Computed values

* BaPa₂O₆ in P4/mmm: r2SCAN meta-GGA static dielectric constant ε_0 19.7